Crystal; Symmetry; Case; Method; ρ × λ parallel to the c axis [10⁻¹⁶ Ω m²]
Al2RuGa3 intermetallic; R-3m; -; PBEsol; 17.66
ScMo5 intermetallic; P4/mmm; -; r²SCAN; 20.06
Pd5In intermetallic; R32; -; r²SCAN; 17.81
Sc3MgAg2 intermetallic; P4/mmm; -; r²SCAN; 14.01
scandium indium oxide ScInO; R-3m; -; PBEsol; 39.70
Mg2LaAg2 intermetallic; I4/mmm; -; r²SCAN; 11.40
LaYAl2In2 intermetallic; P-3m1; on the lattice of LaYZn2In2; r²SCAN; 13.53
YRu2Ge2; I4/mmm; -; PBEsol; 9.114
aluminum lanthanum ruthenium germanide AlLaRu2Ge2; P4mm; -; r²SCAN; 12.96
Ru5Ni; P-6m2; on the lattice of Ru5Pt; r²SCAN; 7.892
CaAu3Si; I4mm; -; r²SCAN; 13.40
SrAu3Zn2; P6/mmm; -; r²SCAN; 7.293